Formula	Functional	Remark	Electron barrier [eV]	Hole barrier [eV]
Nb/InP (100) interface	r²SCAN with HSE06 band edges	this method failed a lab check: a barrier's change between two contacts on one III–V crystal; this method failed a lab check: a barrier's change between two nitrides or other such compounds on Si or Ge	0.34	0.99
Au5Sn on AlGaN2(10-10)	r²SCAN with HSE06 band edges	this method failed its lab check	1.84	2.34